First-principles data

Calculations on the (001) surface of WNiLaNaO6 (space group P21/m) (terminated by half a plane of Na2O2, with WO2 beneath, from the bulk band edges) with HSE06 yield an E_vac − E_CBM of 1.67 eV.

With r2SCAN+rVV10, we obtain for IrBa2Si (space group R3m) a V/N of 34.5 Å³ per atom.